First-principles data

Q: What does transition-state theory on HSE06-D3(BJ)//r2SCAN+rVV10 give for tricarbonyl(cycloheptatriene)molybdenum adsorbed on a full inhibitor layer of butylphosphonic acid (bound by BuPO3H2 + OH* → PC4H10O3* + H2O; 3.4 per nm²) on amorphous SiO₂ film surface with an areal OH density of 4.1/nm² (1.45 nm² cell, gas at 10 Pa) (remark: not checked against measurements; one patch of a glass that a learned potential made; the slab has a lower form; with estimated vibrations)?
A: The log10 θ_mol,eq (fractional, non-reactive) at 250 °C is -8.4.

Q: What does transition-state theory on r2SCAN+rVV10 give for tetrakis(dimethylamido)zirconium adsorbed on a full inhibitor layer of butanethiol (bound by BuSH → C4H9S* + ½ H2; 5.6 per nm²), less one molecule per cell, on bare TiN(100) slab (1.78 nm² cell, gas at 10 Pa) (remark: not checked against measurements; its electronic state is in doubt; the reference layer relaxed to a lower form; with estimated vibrations)?
A: The log10 θ_mol,eq (fractional, non-reactive) at 250 °C is -9.8.

Task: estimate the transition-state theory on optB88-vdW//r2SCAN+rVV10 result for MoCl5 adsorbed on a full inhibitor layer of trichloro(propyl)silane (bound by Si(nPr)Cl3 + H* → SiC3H7Cl2* + HCl; 2.6 per nm²), less one molecule per cell, on a-Si₃N₄ with 4.3 NH₂/nm² and 4.3 NH/nm² (1.16 nm² cell, gas at 10 Pa) (remark: not checked against measurements; one patch of a glass that a learned potential made; the slab has a lower form; with estimated vibrations).
Answer: log10 θ_mol,eq (fractional, non-reactive) at 400 °C -9.2

Task: estimate the transition-state theory on r2SCAN+rVV10 result for methoxo(methyl)bis(methylcyclopentadienyl)hafnium adsorbed on a full inhibitor layer of acetylacetone (enol) (bound by Hacac → C5H7O2* + ½ H2; 2.7 per nm²), less one molecule per cell, on bare W(110) (1.48 nm² cell, gas at 10 Pa) (remark: not checked against measurements; with estimated vibrations).
Answer: log10 θ_mol,eq (fractional, non-reactive) at 250 °C -0.1

Task: estimate the transition-state theory on rev-vdW-DF2//r2SCAN+rVV10 result for MoO2Br2 adsorbed on a full inhibitor layer of bis(dimethylamino)dimethylsilane (bound by SiMe2(NMe2)2 + H* → SiC4H12N* + C2H7N; 1.8 per nm²), less one molecule per cell, on amorphous Al₂O₃ film surface with an areal OH density of 7.2/nm² (1.11 nm² cell, gas at 10 Pa) (remark: not checked against measurements; one patch of a glass that a learned potential made; the slab has a lower form; with estimated vibrations).
Answer: log10 θ_mol,eq (fractional, non-reactive) at 400 °C -5.5

Task: estimate the transition-state theory on r2SCAN+rVV10 result for HfI4 adsorbed on a full inhibitor layer of aniline (bound by aniline → C6H6N* + ½ H2; 1.9 per nm²) on bare ruthenium(0001) (1.57 nm² cell, gas at 10 Pa) (remark: not checked against measurements; with estimated vibrations).
Answer: log10 θ_mol,eq (fractional, non-reactive) at 250 °C 0.0

Task: estimate the transition-state theory on optB88-vdW//r2SCAN+rVV10 result for bis(ethylcyclopentadienyl)ruthenium adsorbed on a full inhibitor layer of pyridine (bound by pyridine → C5H4N* + ½ H2; 4.6 per nm²), less one molecule per cell, on bare Mo(110) (1.54 nm² cell, gas at 10 Pa) (remark: not checked against measurements; with estimated vibrations).
Answer: log10 θ_mol,eq (fractional, non-reactive) at 250 °C -4.6

Task: estimate the transition-state theory on optB88-vdW//r2SCAN+rVV10 result for (dimethylamino)trimethylsilane adsorbed on Cu(100), with half a layer of Cl in fourfold hollows (c(2×2)) (1.01 nm² cell, gas at 10 Pa) (remark: not checked against measurements).
Answer: log10 θ_mol,eq (fractional, non-reactive) at 250 °C -6.2

Q: What does transition-state theory on r2SCAN+rVV10 give for (cyclopentadienyl)tris(dimethylamido)hafnium adsorbed on a full inhibitor layer of acetylacetone (enol) (bound by Hacac + OH* → C5H7O2* + H2O; 3.3 per nm²), less one molecule per cell, on amorphous HfO₂ film surface with an areal OH density of 6.7/nm² (1.19 nm² cell, gas at 10 Pa) (remark: not checked against measurements; one patch of a glass that a learned potential made; with estimated vibrations)?
A: The log10 θ_mol,eq (fractional, non-reactive) at 250 °C is -9.0.